Computed values

transition-state theory on optB88-vdW//r²SCAN+rVV10 (no better than guessing on published processes) gives the initial uptake of MoO2Cl2 after the inhibitor HCOOH (100 Pa; a layer with a one-molecule gap in each cell wherever it stays) on bare Mo(110) versus amorphous SiO2 with 4.1 OH per nm² (precursor at 10 Pa) (remark: r2SCAN+rVV10 missed its lab check on sticking probabilities; first steps on ideal surfaces, not a film's selectivity; one patch of a glass that a learned potential made; the limits are for a further step that takes 1 s or no time; the slab has a lower form; this approach missed its lab check on selectivity; uptake on SiO2 may be too low) a lower bound on the uptake rate on Mo(110) relative to that on SiO2 at 250 °C, as log10 of -0.8 and an upper limit of log10 of the uptake rate on Mo(110) over that on SiO2 at 250 °C of 7.6.